PtAl3 [Pnma], (100) surface, 10.2 Å film
functional: mBEEF
remark: doubtful: it includes the strain energy of another functional's geometry
surface energy σ: 1.67 J m-2

(110) HHfN surface [#216], 5.2 Å thick film
functional: r²SCAN
electron affinity (EA): 3.18 eV

HgF2 [Fm-3m], (110) surface, 3.9 Å film
functional: GGA-PBEsol
VBM depth below vacuum: 7.62 eV

(010) Cl6LaRb3 surface [#12], 8.0 Å thick film
functional: GGA-PBEsol
VBM depth below vacuum: 6.67 eV

BiKMg2RbSb [#44]
functional: r²SCAN
elastic-constant Debye temperature T_D: 186.8 K

AuPt2Sr4 [#166]
functional: r²SCAN
near-Fermi-level density of states (DOS, window half-width ≈ 0.2 eV): 0.578 states/eV per atom

(010) S3Sr surface [#41], 12.1 Å thick film
functional: GGA-PBEsol
electron affinity (EA): 3.71 eV

(11-20) AsBeLi surface [#186], 3.8 Å thick film
functional: MACE-MPA-0 (machine-learned potential)
surface energy σ: 0.74 J m-2

Ca2FeGe3Ir4 [#115], neutral Ge(i), 30-atom supercell
functional: LDA
remark: not the ground state
near-Fermi-level density of states (DOS, window half-width ≈ 0.4 eV): 0.530 states/eV per atom
DOS spin polarization near E_F: -17.69 %
total magnetization of the cell: 6.933 μ_B
largest atomic spin magnetic moment: 2.706 μ_B

(001) O4TiW surface [#4], 15.2 Å thick film
functional: r²SCAN+rVV10
electron affinity (EA): 5.89 eV

Mo2Ta3W4 [#164], neutral V(Mo), 36-atom supercell, elemental reference states
functional: PET-OMAD-S (machine-learned potential)
formation energy: 4.67 eV

Cd5Hg2MgTe8 [#6]
functional: r²SCAN+SOC
near-Fermi-level density of states (DOS, window half-width ≈ 0.4 eV): 0.326 states/eV per atom

InGa2TeSe2 [Cm], sheet, 2 layers
functional: LDA
remark: doubtful
electron affinity (EA): 4.31 eV

LaRu2SiAs [I4mm], (100) surface, 8.4 Å film
functional: PBEsol+DMFT
maximum dynamically screened moment of a d shell in the paramagnetic state: 0.129 μ_B
largest unscreened (instantaneous) d-shell local moment: 1.462 μ_B
m*/m_band: 1.116

Mn8Nb2TiZr [#156]
functional: MACE-MPA-0 (machine-learned potential)
aggregate shear-wave velocity V_S: 2.475 km s⁻¹
elastic-constant Debye temperature T_D: 350.1 K

AuFe2Zr3, (101) surface slab, about 9 Å thick, orientation given in the ordered crystal's axes, with ruthenium in place of the outermost iron
functional: GGA-PBEsol
average nearest-neighbour interatomic distance: 2.648 Å
z_max − z_min of the atomic positions: 7.509 Å
shortest interatomic distance between a substituted site and the remainder of the film: 2.518 Å